First-principles data

| Compound | Symmetry | Method | Density of states within about 0.4 eV of the Fermi level [states/eV per atom] |
|---|---|---|---|
| Sc6As5Se | C2/m | SCAN+rVV10 | 0.204 |